r2SCAN+rVV10 gives the (100) surface of Cu2ZnGeTe2S2 [C2] (remark: may be polar) an E_surf of 0.87 J/m2.
DFT (r2SCAN) predicts that the (211) surface of PdAu7 [Fm-3m] has an E_surf of 1.12 J/m2.
DFT (r2SCAN) predicts that a TiW4(010) slab [C2/m, #12] has an E_surf of 3.18 J/m2.
DFT (r2SCAN) gives an Y3GeO7(121) slab [C222_1, #20] (remark: may be polar) an E_surf of 0.96 J/m2.